Simulation summary

1. Fe2HfAl (Fm-3m): r2SCAN meta-GGA shear elastic modulus 55 GPa, Young's modulus 143 GPa
2. LiNiCuZnSb2 (P4/nmm): r2SCAN+rVV10 heat of formation -0.25 eV/atom
3. Mg7O6F2 (P-3m1): HSE06 hybrid DFT calculated direct band gap 6.62 eV
4. La7Cu6RhO21 (P-1): r2SCAN meta-GGA maximum local moment m_max 0.73 μ_B, J_s 0.06 T